{"formula": "Bi₃Te₄", "sg": "No. 12", "xc": "r2SCAN+rVV10", "mean Bader charge (Bi) [e]": 0.70, "mean Bader charge (Te) [e]": -0.53}
{"formula": "Mn₄Co₃Rh", "sg": "No. 139", "xc": "r²SCAN", "mean Bader charge (Mn) [e]": 0.56, "mean Bader charge (Co) [e]": -0.42, "mean Bader charge (Rh) [e]": -1.00}
{"formula": "SrTiV₂O₈", "sg": "No. 15", "xc": "r²SCAN", "mean Bader charge (Sr) [e]": 1.70, "mean Bader charge (Ti) [e]": 2.41, "mean Bader charge (V) [e]": 2.27, "mean Bader charge (O) [e]": -1.08}
{"formula": "Sr2RhPdGa4", "sg": "Amm2", "xc": "r²SCAN", "mean Bader charge (Sr) [e]": 1.36, "mean Bader charge (Rh) [e]": -1.18, "mean Bader charge (Pd) [e]": -1.10, "mean Bader charge (Ga) [e]": -0.11}